| crystal | case | functional | principal ¹⁷O hyperfine value (smallest in size) [MHz] | principal ¹⁷O hyperfine value (middle in size) [MHz] | principal ¹⁷O hyperfine value (largest in size) [MHz] | core-polarization part of the isotropic ¹⁷O hyperfine coupling [MHz] |
|---|---|---|---|---|---|---|
| sapphire (aluminium oxide) | copper–gallium complex (Cu<sub>i</sub>–Ga<sub>Al</sub>), charge +2, spin 1/2, about C1 symmetry, nucleus: O with 4 Al at 1.89 to 2.10 Å and 1 Cu at 2.00 Å, 2.0 Å from the atom with the most spin | HSE06 | -8.50 | -8.58 | -34.1 | 6.15 |